Computed values

Calculations on Ti1 W1 (space group Pm-3m) with r2SCAN yield a shear modulus of 41 GPa and a Young's modulus of 115 GPa.

With PBEsol, we obtain for Ru2 Si2 Y1 (space group I4/mmm) a shear modulus of 83 GPa and a Young's modulus of 213 GPa.